DFT results

1. thermal ALD of Ru on Ru(0001) from Ru(dmpd)2, then H2O, doses: 10 Pa for 2 s then 100 Pa for 10 s, with 5 s purges, dmpd: 2,4-dimethylpentadienyl: a mean-field microkinetic model on r²SCAN+rVV10//rev-vdW-DF2 (worse than guessing on published processes) (remark: this model missed its lab check; the model has no sink for the precursor's carbon, so any that stays limits growth; no growth of Ru, with solid C favoured; that may be false, as this functional puts deposition too far uphill) net Ru GPC at 100 °C 0.00 atoms/nm², net Ru GPC at 200 °C 0.00 atoms/nm²